First-principles data

| Formula | Space group | System | Theory | Ionisation energy [eV] |
|---|---|---|---|---|
| BAlAsSb(11-20) slab | R3m | 5.8-Å-thick slab | DFT (PBEsol) | 4.27 |